Simulation summary

[r²SCAN+rVV10] Ag2SiSe3 (space group Cmc21, orthorhombic): electron mass (along c) = 0.11 m_e, electron mass (along b) = 0.20 m_e, electron mass (along a) = 0.23 m_e
[r²SCAN] YPt3B (space group P4mm): plasma frequency = 4.19 eV, rms Fermi velocity = 7.84 ×10⁵ m/s, resistivity times mean free path = 23.5 ×10⁻¹⁶ Ω m², lowest plasma frequency = 4.03 eV, highest plasma frequency = 4.50 eV, resistivity times mean free path along best axis = 19.8 ×10⁻¹⁶ Ω m²